Computed values

Mo in place of one Co atom in the top plane of the ferromagnetic Co(0001) surface was studied in rev-vdW-DF2, where its vertical position of Mo above the clean surface's outermost atoms equals 0.05 angstrom, its Mo offset from the lattice site equals 0.05 angstrom, its d$_{min}$(Mo–Co) equals 2.46 angstrom, its Bader charge on Mo equals 0.49 e, its change in the slab's magnetic moment equals -5.2 μB and its largest host-lattice atomic displacement u$_{max}$ equals 0.04 angstrom.